Computed values

crystal	case	functional	remark	shortest distance from the molecule's Hf to an inhibitor's O [Å]	height of the precursor's Hf above the undisturbed layer's top heavy atom [Å]	net Bader charge of the adsorbed molecule [e]
amorphous HfO2 with 6.7 OH/nm²	trichloro(cyclopentadienyl)hafnium adsorbed on a full inhibitor layer of acetic acid (bound by AcOH + OH* → C2H3O2* + H2O; 6.7 per nm²), 1.19 nm² periodic slab model	r²SCAN+rVV10	one patch of a glass that a learned potential made	2.17	1.3	-0.06